Calculated properties

Crystal	Case	Method	Remark	Result
Si(110), with one H on each top Si atom	etch step Cl2(g) → Cl (on a further Si) + Cl (on the site's own Si and its neighbour H), with the surface's Si-H (the named bond) parted (the first reaction of Cl2 near the Si-H end group's bond of (*Si)(*SiH)2SiH), 1.25 nm² cell	HSE06-D3(BJ)//r²SCAN+rVV10	its k-points omit Γ, so the gap may be too wide	computed E_g of the thin slab before reaction, surface states included 2.51 eV; energy of the highest occupied state of the initial slab, referenced to vacuum -5.54 eV; lowest unoccupied orbital energy of the initial slab on the absolute vacuum scale -3.03 eV; computed thin-slab band gap including surface states at the transition state 1.98 eV; computed bandgap of the thin slab with surface states in the adsorbed-product configuration 1.69 eV
(101)-oriented α-cristobalite SiO2 with 4.9 single surface silanol groups per square nanometer	etch step (*O)2SiF2 + MeOH(g) → (*O)SiF2(OCH3) + *OH (MeOH breaking the Si-O back bond; once the site has reacted with 1 HF), 1.63 nm² supercell	HSE06-D3(BJ)//r²SCAN+rVV10	-	computed E_g of the thin slab before reaction, surface states included 7.72 eV; energy of the highest occupied state of the initial slab, referenced to vacuum -9.16 eV; lowest unoccupied orbital energy of the initial slab on the absolute vacuum scale -1.44 eV; computed thin-slab band gap including surface states at the transition state 7.66 eV; computed bandgap of the thin slab with surface states in the adsorbed-product configuration 7.55 eV
4H-SiC(0001) with a single hydrogen atom chemisorbed on each first-layer Si atom	etch step (*C)3SiH + HCl(g) → (*C)2SiHCl + *CH (HCl breaking the Si-C back bond), 0.98 nm² supercell	HSE06-D3(BJ)//r²SCAN+rVV10	on the hexagonally stacked one of this polytype's two terraces	computed E_g of the thin slab before reaction, surface states included 3.44 eV; energy of the highest occupied state of the initial slab, referenced to vacuum -6.51 eV; lowest unoccupied orbital energy of the initial slab on the absolute vacuum scale -3.07 eV; computed thin-slab band gap including surface states at the transition state 3.37 eV; computed bandgap of the thin slab with surface states in the adsorbed-product configuration 3.37 eV
NH2/NH-terminated a-Si3N4 (4.3 NH2 nm⁻², 4.3 NH nm⁻²)	etch step (*N)3Si(NH2) + H2O(g) → (*N)3Si(OH) + NH3(g) (H2O replacing NH2), four-coordinate Si site, Si-N = 1.72/1.75/1.77/1.77 Å in the initial state, 1.72 Å bond dissociates, 1.16 nm² periodic cell	HSE06-D3(BJ)//r²SCAN+rVV10	one patch of a glass that a learned potential made; one site of one small amorphous model; the surface is metastable, as it has a lower form	computed E_g of the thin slab before reaction, surface states included 4.34 eV; energy of the highest occupied state of the initial slab, referenced to vacuum -5.17 eV; lowest unoccupied orbital energy of the initial slab on the absolute vacuum scale -0.83 eV
Ge(111), with one H on each top Ge atom	etch step (*Ge)3GeH + NH3(g) → (*Ge)2GeH(NH2) + *GeH (NH3 breaking the Ge-Ge back bond), 1.25 nm² cell	HSE06-D3(BJ)//r²SCAN+rVV10	its k-points omit Γ, so the gap may be too wide	computed E_g of the thin slab before reaction, surface states included 1.82 eV; energy of the highest occupied state of the initial slab, referenced to vacuum -4.86 eV; lowest unoccupied orbital energy of the initial slab on the absolute vacuum scale -3.04 eV; computed thin-slab band gap including surface states at the transition state 1.80 eV; computed bandgap of the thin slab with surface states in the adsorbed-product configuration 1.88 eV
dimerized Si0.5Ge0.5(100)-(2×1) with all dimer atoms singly capped by hydrogen	etch step (*Ge)2(*SiH)Ge(OH) + H2O(g) → (*Ge)(*SiH)Ge(OH)2 + *GeH (H2O breaking the Ge-Ge back bond), 1.22 nm² supercell	r²SCAN+rVV10	its k-points omit Γ, so the gap may be too wide; one random arrangement of the alloy	computed E_g of the thin slab before reaction, surface states included 1.64 eV; computed thin-slab band gap including surface states at the transition state 1.52 eV; computed bandgap of the thin slab with surface states in the adsorbed-product configuration 1.76 eV
Si(001)-(2×1):H at −3.0% in-plane strain	neutral Sn atom on Si's site, 2.22 nm² surface cell	HSE06-D3(BJ)//r²SCAN+rVV10	its k-points omit Γ, so the gap may be too wide	computed gap of the thin slab with its surface states (with Sn in the fourth atomic layer (between the dimer rows)) 1.54 eV; highest occupied level of the slab (with Sn in the fourth atomic layer (between the dimer rows), relative to vacuum) -5.10 eV; lowest unoccupied level of the slab (with Sn in the fourth atomic layer (between the dimer rows), relative to vacuum) -3.56 eV; computed gap of the thin slab with its surface states (with Sn in the fourth atomic layer (under a dimer row)) 1.54 eV; highest occupied level of the slab (with Sn in the fourth atomic layer (under a dimer row), relative to vacuum) -5.11 eV; lowest unoccupied level of the slab (with Sn in the fourth atomic layer (under a dimer row), relative to vacuum) -3.57 eV